{"formula": "Fe5Si", "sg": "P-3m1", "xc": "r2SCAN", "computed band gap E_g [eV]": 0.00}